Calculated properties

PBEsol gives GaAl3N4 (Cm) (-1.5% biaxial strain in the (001) plane, other dimensions held) a hole conductivity effective mass (directional harmonic mean) of 0.691 m₀, a strain energy of 7.490 meV per atom and a mean in-plane normal stress in the tension-positive convention of -7.522 GPa.

r2SCAN+D4 predicts that ordered AlAs0.75Sb0.25 (Cm) has a hole conductivity effective mass (directional harmonic mean) of 0.306 m₀.

PBE predicts that CrTaN2 (P4/mmm) (spins alternating (110) planes) has a magnetization M of 0.0 Bohr magnetons per atom.

LDA gives Y3In3AlGaN8 (Cm) (+1.2% uniaxial strain along [001]) an average electron effective mass of 0.18 m₀.

SevenNet-l3i5 (machine-learned potential) predicts that Bi3Sb5 (Cm) (Cm order with 58% unlike pairs) has a mean atomic volume of 34 Å^3/atom.

r2SCAN predicts that ordered In0.25Ga0.75As (Amm2) (+3% biaxial strain in the (001) plane) has a unit-cell edge length a of 4.210 Å, a b of 8.422 Å, a unit cell dimension c of 11.24 Å, a D_calc of 5.197 g/cm3, a mean nearest-neighbor separation of 2.502 Å and a d_min(As–first shell) of 2.467 Å.

PET-OMat-S (machine-learned potential) predicts that MnCuTi2O6 (R3) (remark: without LO-TO splitting) has a highest Γ-point phonon frequency of 729 cm^-1.

PET-MAD-S 1.6 (machine-learned potential) gives Li4ZrS3O (Cmc21) (-0.8% uniaxial strain along [100]) a mean atomic volume of 17 Å^3/atom.